We ran r2SCAN0 on hexagonal ordered Rb₀.₂₅Li₀.₇₅F (space group P6̄2c, #190) and found that its magnetic moment per atom is 0.00 Bohr magnetons per atom.
We ran r2SCAN+U on tetragonal Mn₃Rb₄F₁₁ (space group P4/mmm, #123) (remark: the magnetic order is undecided) and found that its magnetic moment per atom is 0.23 Bohr magnetons per atom.
We ran DFT-PBE on orthorhombic HgNaOBr (space group Pmma, #51) and found that its crystallographic density D_x is 5.33 g/cc, its ΔE vs. competing phases is -18 meV/atom and its E_coh is 2.41 eV per atom.
When monoclinic AgLuEuS₃ (space group C2/m, #12) is calculated with DFT-r2SCAN, the E_f is -1.82 eV per atom.
We ran r2SCAN+rVV10 on tetragonal FeLa₂O₂Cl₄ (space group P4̄m2, #115) and found that its crystallographic density D_x is 4.53 g/cc, its ΔE vs. competing phases is 73 meV/atom and its E_coh is 5.43 eV per atom.
When cubic Bi₄Ni₅Sc₄ (space group P4̄3m, #215) is calculated with DFT-PBE, the average volume per atom is 19.3 Å3/atom.
We ran r2SCAN+U on monoclinic V₄CrO₄F₂ (space group P2/m, #10) and found that its max. atomic moment is 3.04 μ_B, its saturation magnetic polarisation J_s is 0.00 T and its FM stabilisation energy against the most favourable competing order is -230 meV per magnetic atom.
We ran DD-RSH-CAM with spin-orbit coupling on tetragonal BaLi₂As₂ (space group I4/mmm, #139) and found that its calculated E_gap is 0.66 eV.
We ran DFT-HSE06 on orthorhombic ZrBa₃O₅ (space group Immm, #71) and found that its E_f is -3.00 eV per atom.
When hexagonal ordered K₀.₅Na₀.₅S (space group P6₃/mmc, #194) is calculated with r2SCAN's harmonic phonons, the zero-point correction to E_g from r2SCAN phonons, excluding lattice expansion is -232 meV and the band gap renormalization at room temperature (fixed lattice, r2SCAN phonons) is -376 meV.
When tetragonal Mg₄Yb₃Er₂ (space group I4mm, #107) is calculated with DFT-PBE (remark: 4f levels left out), the calculated E_gap is 0.00 eV.
When orthorhombic Pb₄CuRb₃ (space group Pmmn, #59) is calculated with r2SCAN+rVV10, the incompressibility is 16 GPa.
We ran DFT-HSE06 on orthorhombic Ag₂Cs₂GeTe₄ (space group Ibam, #72) and found that its calculated minimum direct band gap is 1.50 eV.
When rhombohedral PtHgCl₆ (space group R3̄, #148) is calculated with r2SCAN+rVV10, the E_f is -0.70 eV per atom.
When monoclinic Cr₂CuKS₄ (space group C2, #5) (transition: Curie) is calculated with r2SCAN fit to orders, the mean-field estimate of the Curie point from J_ij fitted to spin-configuration energies is 176 K, the Curie-Weiss temperature from energy mapping is 176 K and the magnon bandwidth W from a fit to the energies of magnetic configurations is 51 meV.
When orthorhombic Re₂HfB (space group Pnma, #62) is calculated with DFT-r2SCAN, the E_f is -0.47 eV per atom.
When SrMn2Bi2 (space group I4/mmm) is calculated with r2SCAN+rVV10, the E_f is -0.45 eV per atom.
We ran DFT-r2SCAN on orthorhombic VTiN (space group Pnma, #62) and found that its crystallographic density D_x is 5.58 g/cc, its E_coh is 6.00 eV per atom and its density of states at the Fermi level is 0.23 per eV per atom.
We ran r2SCAN+U+rVV10 on orthorhombic TiNaCl₃ (space group Pnma, #62) and found that its max. atomic moment is 1.58 μ_B, its saturation magnetic polarisation J_s is 0.21 T and its FM stabilisation energy against the most favourable competing order is 2 meV per magnetic atom.
We ran DFT-r2SCAN on orthorhombic Al₇MgP₇Te (space group Pmc2₁, #26) and found that its magnetic moment per atom is 0.00 Bohr magnetons per atom.
We ran r2SCAN+U fit to orders on rhombohedral Cr₂Fe₄Ba₂O₁₁ (space group R3, #146) (transition: Néel) and found that its T_N^MF (total-energy mapping) is 1244 K, its Curie-Weiss temperature from energy mapping is -1110 K, its magnon bandwidth W from a fit to the energies of magnetic configurations is 148 meV and its spin-wave speed c from a spin model fitted to the energies of magnetic orderings is 29.8 km s⁻¹.
When cubic HfBa₂SiO₆ (space group Fm3̄m, #225) is calculated with PBE0, the magnetic moment per atom is 0.00 Bohr magnetons per atom.
We ran DFT-r2SCAN on cubic Ga₆Pt₆IrSc₄ (space group Im3̄m, #229) and found that its average volume per atom is 16.3 Å3/atom.
We ran r2SCAN+rVV10 on tetragonal InMg₂LiTe₄ (space group I4̄, #82) and found that its magnetic moment per atom is 0.00 Bohr magnetons per atom.
When triclinic Fe₂O₄H (space group P1, #1) is calculated with r2SCAN+U, the crystallographic density D_x is 3.78 g/cc, the ΔE vs. competing phases is 137 meV/atom and the density of states at the Fermi level is 0.17 per eV per atom.
When CrFeRhGe (space group F-43m) is calculated with DFT-r2SCAN, the crystallographic density D_x is 8.99 g/cc, the ΔE vs. competing phases is 151 meV/atom, the E_coh is 4.50 eV per atom and the density of states at the Fermi level is 0.40 per eV per atom.
When orthorhombic MoVKO₆ (space group Pnma, #62) is calculated with G0W0@r2SCAN, before the exciton, the calculated fundamental gap from G0W0 without electron–hole interaction is 5.14 eV.
We ran DFT-PBE on CuAu-I-type PtMn and found that its crystallographic density D_x is 14.19 g/cc, its ΔE vs. competing phases is -129 meV/atom, its E_coh is 5.19 eV per atom and its density of states at the Fermi level is 0.13 per eV per atom.
We ran DFT-r2SCAN on hexagonal Ni₂SrGe (space group P6₃/mmc, #194) and found that its magnetic moment per atom is 0.00 Bohr magnetons per atom.
When monoclinic SnPt₂Te₂ (space group C2/m, #12) is calculated with r2SCAN+rVV10, the E_f is -0.41 eV per atom.
When cubic MnF₂ (space group Fd3̄m, #227) is calculated with DFT-PBE, the calculated E_gap is 2.85 eV. Experimentally, MnF2 (phase not stated) has a band gap of 9.9 eV (polymorph uncertain).
When orthorhombic InTl₂Br₃ (space group Amm2, #38) is calculated with r2SCAN+rVV10, the E_f is -0.87 eV per atom.